Simulation summary

formula & system & functional & remark & core-level C 1s binding energy (from the vacuum level of the adsorbate-free surface, calibrated to one measured line) [eV] \\
\hline
α-cristobalite SiO2(101) slab with single (Q3) silanols at a coverage of 4.9 nm⁻² & C atom (in C3H9O5Si; bonded to 3 H and O; one of 3 alike) of the adsorbed product of the step O-SiMe(OMe)2* + O3 → O-Si(OMe)2(OOOMe)* (earlier: SiMe(OMe)3 binds at O-H and loses OMe as MeOH), 0.61 nm⁻² coverage & HSE06 ΔSCF on r2SCAN+rVV10 geometries & its lab check passed, but had no case like this; the product may have lower forms & 292.50 \\